compound; system; functional; remark; result
ZrO2:Ga (Pca2₁, 6.25% cation-site substitution, 1.56% of O sites vacant for charge balance); single-domain (001) epitaxial film at -1% in-plane biaxial strain, single Zr30Ga2O63 SQS, 1 ∥ long axis, 3 ∥ polarization defined relative to the fluorite phase; r²SCAN; not checked against measurements; "stiffness matrix element C11 342 GPa; stiffness matrix element C22 388 GPa; stiffness matrix element C33 402 GPa; stiffness matrix element C23 138 GPa; stiffness matrix element C13 104 GPa; stiffness matrix element C12 147 GPa"
polar orthorhombic (Pca21) ZrO2 with Al on 6.25% of the cation sites and compensating vacancies on 1.56% of the O sites; (001) film at +1% biaxial strain, one quasi-random Zr30Al2O63 cell, single domain, axis 1 the long one and 3 along the polarization as counted from fluorite; LDA; not checked against measurements; "stiffness matrix element C11 303 GPa; stiffness matrix element C22 373 GPa; stiffness matrix element C33 372 GPa; stiffness matrix element C23 127 GPa; stiffness matrix element C13 102 GPa; stiffness matrix element C12 115 GPa"
wurtzite AlN co-doped with Zn on 4.17% of cation sites and O on 4.17% of anion sites; fully relaxed, single Al46Zn2N46O2 SQS, single domain; HSE06; not checked against measurements; "stiffness matrix element C11 393 GPa; stiffness matrix element C12 138 GPa; stiffness matrix element C13 109 GPa; stiffness matrix element C33 373 GPa; stiffness matrix element C44 118 GPa"
Ca-doped wurtzite ZnO with Ca on 8.33% of cation sites; (0001) layer biaxially strained by -3%, one quasi-random Zn44Ca4O48 structure, one polar domain; LDA; not checked against measurements; "stiffness matrix element C11 208 GPa; stiffness matrix element C12 140 GPa; stiffness matrix element C13 134 GPa; stiffness matrix element C33 272 GPa; stiffness matrix element C44 28 GPa"
ZrO2:Sr (Pca2₁, 3.12% cation-site substitution, 1.56% of O sites vacant for charge balance); single-domain (111) epitaxial film at -2% in-plane biaxial strain, single Zr31SrO63 SQS, 1 ∥ long axis, 3 ∥ polarization defined relative to the fluorite phase; PBEsol; not checked against measurements; "stiffness matrix element C11 386 GPa; stiffness matrix element C22 358 GPa; stiffness matrix element C33 343 GPa; stiffness matrix element C23 120 GPa; stiffness matrix element C13 127 GPa; stiffness matrix element C12 161 GPa"
polar orthorhombic (Pca21) Hf0.5Zr0.5O2 with Y on 6.25% of the cation sites and Ta on 6.25% of the cation sites; stress-free, one quasi-random Hf14Zr14Y2Ta2O64 cell, single domain, axis 1 the long one and 3 along the polarization as counted from fluorite; HSE06; not checked against measurements; "stiffness matrix element C11 351 GPa; stiffness matrix element C22 405 GPa; stiffness matrix element C33 396 GPa; stiffness matrix element C23 130 GPa; stiffness matrix element C13 101 GPa; stiffness matrix element C12 135 GPa"
wurtzite AlN with Lu on 8.33% of the cation sites; (0001) film at +1% biaxial strain, one quasi-random Al44Lu4N48 cell, single domain; LDA; not checked against measurements; "stiffness matrix element C11 345 GPa; stiffness matrix element C12 134 GPa; stiffness matrix element C13 120 GPa; stiffness matrix element C33 290 GPa; stiffness matrix element C44 112 GPa"
wurtzite GaN co-doped with Zn (12.5% of cation sites) and Sn (12.5% of cation sites); fully relaxed, single Ga36Zn6Sn6N48 SQS, single domain; HSE06; not checked against measurements; "stiffness matrix element C11 330 GPa; stiffness matrix element C12 127 GPa; stiffness matrix element C13 95 GPa; stiffness matrix element C33 348 GPa; stiffness matrix element C44 88 GPa"
wurtzite Al0.67Sc0.33N co-doped with Ca (4.17% of cation sites) and Si (4.17% of cation sites); fully relaxed, single Al28Sc16Si2Ca2N48 SQS, single domain; HSE06; not checked against measurements; "stiffness matrix element C11 293 GPa; stiffness matrix element C12 142 GPa; stiffness matrix element C13 131 GPa; stiffness matrix element C33 207 GPa; stiffness matrix element C44 96 GPa"
Dy-doped wurtzite AlN with Dy on 4.17% of cation sites; fully relaxed, single Al46Dy2N48 SQS, single domain; r²SCAN; not checked against measurements; "stiffness matrix element C11 381 GPa; stiffness matrix element C12 136 GPa; stiffness matrix element C13 110 GPa; stiffness matrix element C33 357 GPa; stiffness matrix element C44 114 GPa"
polar orthorhombic (Pca21) ZrO2 with S on 3.12% of the anion sites; mechanically free, Zr32O62S2 cell, monodomain, long axis as 1, polarization as 3, sign of P taken from the fluorite reference; HSE06; not checked against measurements; "stiffness matrix element C11 347 GPa; stiffness matrix element C22 366 GPa; stiffness matrix element C33 353 GPa; stiffness matrix element C23 123 GPa; stiffness matrix element C13 96 GPa; stiffness matrix element C12 140 GPa"
polar o-HfO2 co-doped on the cation sublattice with Y (3.12%) and Ta (3.12%); cell and ions relaxed to zero stress, single Hf30YTaO64 SQS cell, single-domain state, 1 along the long axis, 3 along P measured from the fluorite phase; PBEsol; not checked against measurements; "stiffness matrix element C11 384 GPa; stiffness matrix element C22 395 GPa; stiffness matrix element C33 383 GPa; stiffness matrix element C23 130 GPa; stiffness matrix element C13 117 GPa; stiffness matrix element C12 151 GPa"
HfO2:Nd (Pca2₁, 12.5% cation-site substitution, 3.12% of O sites vacant for charge balance); cell and ions relaxed to zero stress, single Hf28Nd4O62 SQS cell, single-domain state, 1 along the long axis, 3 along P measured from the fluorite phase; r2SCAN+rVV10; "not checked against measurements; the polar phase is strongly distorted"; "stiffness matrix element C11 320 GPa; stiffness matrix element C22 404 GPa; stiffness matrix element C33 392 GPa; stiffness matrix element C23 140 GPa; stiffness matrix element C13 98 GPa; stiffness matrix element C12 132 GPa"
HfO2:Tm (Pca2₁, 12.5% cation-site substitution, 3.12% of O sites vacant for charge balance); cell and ions relaxed to zero stress, single Hf28Tm4O62 SQS cell, single-domain state, 1 along the long axis, 3 along P measured from the fluorite phase; r2SCAN+rVV10; not checked against measurements; "stiffness matrix element C11 354 GPa; stiffness matrix element C22 391 GPa; stiffness matrix element C33 395 GPa; stiffness matrix element C23 135 GPa; stiffness matrix element C13 118 GPa; stiffness matrix element C12 152 GPa"
Mg-doped wurtzite BeO with Mg on 4.17% of cation sites; fully relaxed, single Be46Mg2O48 SQS, single domain; PBEsol; not checked against measurements; "stiffness matrix element C11 411 GPa; stiffness matrix element C12 125 GPa; stiffness matrix element C13 97 GPa; stiffness matrix element C33 436 GPa; stiffness matrix element C44 129 GPa"
polar o-ZrO2 co-doped on the cation sublattice with Mg (3.12%) and Ta (6.25%); cell and ions relaxed to zero stress, single Zr29Ta2MgO64 SQS cell, single-domain state, 1 along the long axis, 3 along P measured from the fluorite phase; r2SCAN+rVV10; not checked against measurements; "stiffness matrix element C11 364 GPa; stiffness matrix element C22 383 GPa; stiffness matrix element C33 371 GPa; stiffness matrix element C23 123 GPa; stiffness matrix element C13 104 GPa; stiffness matrix element C12 140 GPa"